Calculated properties

- gaseous In(EtCp)Me2⁺, doublet, rearranged, cation of: (ethylcyclopentadienyl)dimethylindium: ωB97X-D3(BJ) zero-point energy correction 5.746 eV
- gaseous HfOF⁻, singlet, anion of: fluorooxohafnium: ωB97X-D3(BJ) zero-point energy correction 0.101 eV
- gaseous Ge(NCO)4, name: tetrakis(isocyanato)germane: ωB97X-D3(BJ) zero-point energy correction 1.506 eV
- gaseous PO2⁺, singlet, cation of: phosphorus dioxide: ωB97X-D3(BJ) zero-point energy correction 0.211 eV
- gaseous SnMe3(NMe2), name: (dimethylamido)trimethyltin: ωB97X-D3(BJ) zero-point energy correction 5.180 eV
- gaseous SCl⁻, singlet, anion of: sulfur monochloride: ωB97X-D3(BJ) zero-point energy correction 0.030 eV, harmonic wavenumber (ω$_e$) 476 cm-1
- gaseous WO2I⁻, singlet, anion of: iododioxotungsten: ωB97X-D3(BJ) zero-point energy correction 0.165 eV
- gaseous AlH2Me⁻, doublet, anion of: dihydrido(methyl)aluminium: ωB97X-D3(BJ) zero-point energy correction 1.264 eV, min. harmonic vib. freq. 158 cm-1, largest harmonic wavenumber 3091 cm-1
- gaseous ZnHI⁺, doublet, cation of: hydridoiodozinc: ωB97X-D3(BJ) zero-point energy correction 0.179 eV
- gaseous PbMe2⁺, doublet, cation of: dimethyllead: ωB97X-D3(BJ) zero-point energy correction 1.913 eV
- gaseous RhS⁻, triplet, anion of: rhodium monosulfide: ωB97X-D3(BJ) zero-point energy correction 0.027 eV, harmonic wavenumber (ω$_e$) 436 cm-1
- gaseous RhCp(CO), name: carbonyl(cyclopentadienyl)rhodium: ωB97X-D3(BJ) (remark: a ground state's spin is unsure) zero-point energy correction 2.500 eV
- gaseous SnCl2(OiPr), name: dichloro(isopropoxo)tin: ωB97X-D3(BJ) zero-point energy correction 2.741 eV
- gaseous AlH(NEtMe)⁺, singlet, cation of: (ethylmethylamido)hydridoaluminium: ωB97X-D3(BJ) zero-point energy correction 3.209 eV
- gaseous V(iPr)Cl3⁻, triplet, anion of: trichloro(isopropyl)vanadium: ωB97X-D3(BJ) zero-point energy correction 2.610 eV
- gaseous IrS, name: iridium monosulfide: ωB97X-D3(BJ) zero-point energy correction 0.035 eV, harmonic wavenumber (ω$_e$) 566 cm-1